Relaxed structures from a DFT study of the aqueous cleavage of the Si-N bond of Si(NH2)3-NH2 (a cluster model of silicon nitride) by OH⁻; 1 further explicit water

They can include metastable forms and fragments. Learned potentials proposed many of the starting structures.

The reactants' complex (11 H, 4 N, 2 O and 1 Si atoms, charge -1, singlet), relaxed in B3LYP-D4 in a continuum of water:
18
pbc="F F F"
N 1.368 0.225 -0.939
Si 0.628 0.314 0.614
N 1.783 1.152 1.574
N 0.184 -1.336 0.922
N -0.841 1.165 0.904
O -2.101 0.178 -2.499
O -1.734 -2.031 -1.182
H 0.919 -0.319 -1.672
H 1.801 1.057 -1.333
H 1.548 1.436 2.522
H 2.771 0.919 1.502
H -0.321 -1.529 1.786
H 0.906 -2.045 0.793
H -0.838 2.182 0.873
H -1.407 0.791 -2.217
H -1.707 0.806 0.505
H -1.862 -1.148 -1.691
H -1.098 -1.816 -0.462

The products' complex (11 H, 4 N, 2 O and 1 Si atoms, charge -1, singlet), relaxed in B3LYP-D4 in a continuum of water:
18
pbc="F F F"
N -0.709 0.745 -1.035
Si 0.916 0.113 -0.823
N 1.935 0.122 -2.243
N 0.591 -1.586 -0.618
N -1.991 -0.12 1.731
O 1.637 0.936 0.342
O 0.57 0.543 2.736
H -1.248 0.395 -1.826
H -0.8 1.761 -1.007
H 1.558 -0.264 -3.108
H 2.423 0.991 -2.454
H 1.387 -2.221 -0.588
H -0.085 -1.86 0.093
H -2.822 0.422 1.979
H -1.728 0.137 0.768
H -2.273 -1.102 1.72
H 0.998 0.697 1.834
H -0.359 0.29 2.499

An intermediate (11 H, 4 N, 2 O and 1 Si atoms, charge -1, singlet), relaxed in B3LYP-D4 in a continuum of water:
18
pbc="F F F"
N 0.726 0.087 -1.525
Si 0.114 0.626 0.047
N 1.164 1.396 1.247
N 0.408 -1.106 0.746
N -1.618 0.448 0.375
O -0.192 2.295 -0.635
O -0.995 -2.943 -0.571
H 1.239 -0.788 -1.597
H 1.117 0.778 -2.16
H 1.517 2.333 1.064
H 1.876 0.836 1.708
H 0.155 -1.165 1.736
H 1.394 -1.375 0.708
H -2.176 1.286 0.519
H -0.832 2.256 -1.358
H -1.943 -0.299 0.983
H -1.504 -2.446 -1.227
H -0.45 -2.218 -0.06

An intermediate (11 H, 4 N, 2 O and 1 Si atoms, charge -1, singlet), relaxed in B3LYP-D4 in a continuum of water:
18
pbc="F F F"
N 1.021 0.761 0.632
Si -0.33 -0.044 -0.662
N 0.436 -1.591 -0.338
N 0.398 0.957 -1.906
N -1.582 0.613 0.375
O 0.87 -0.325 3.17
O -1.538 -0.724 -1.757
H 0.898 1.772 0.727
H 0.953 0.34 1.606
H 1.008 -1.729 0.491
H -0.106 -2.43 -0.528
H -0.153 1.17 -2.734
H 1.006 1.739 -1.68
H -1.395 0.784 1.36
H -2.522 0.242 0.263
H 0.201 -1.024 3.212
H -1.146 -1.13 -2.541
H 1.981 0.619 0.309

An intermediate (11 H, 4 N, 2 O and 1 Si atoms, charge -1, singlet), relaxed in B3LYP-D4 in a continuum of water:
18
pbc="F F F"
N 0.326 1.239 -0.941
Si 0.172 0.098 0.377
N -0.116 0.765 1.965
N -0.385 -1.528 0.04
N -2.066 0.593 0.122
O 3.161 -1.255 -1.361
O 1.817 -0.228 0.632
H -0.432 1.39 -1.601
H 1.216 1.231 -1.435
H 0.574 0.519 2.671
H -1.043 0.764 2.378
H -1.232 -1.694 -0.498
H 0.333 -2.193 -0.24
H -2.419 0.386 -0.816
H -2.655 0.072 0.776
H 2.678 -1.124 -2.19
H 2.315 -0.619 -0.167
H -2.244 1.586 0.29
